Within GGA-PBE, Li4 Nb1 Ti3 [Im-3m] is found to have a net magnetic moment of 0.11 μB per atom. Within GGA-PBEsol, Cd1 Ni1 Se2(11-20) [R3m] (t_film = 8.2 Å) is found to have a net magnetic moment of 0.08 μB per atom. Within LDA, Cs1 Mn2 P2(101) [I4/mmm] (t_film = 7.3 Å) is found to have a net magnetic moment of 0.96 μB per atom. Cu3Au-type MnNi3(111) (t_film = 6.2 Å) was studied in GGA-PBE, where its net magnetic moment equals 1.38 μB per atom.